ZrWO4 (C2/m) by r2SCAN+U → net spin moment 0.00 μ_B/atom